Calculated properties

PET-OMat-S+D3(BJ) (machine-learned potential) predicts that rhombohedral Cd4Zn3S6Se (space group R3m) has a lowest zone-center optical phonon frequency (negative if imaginary) of 23.77 cm⁻¹.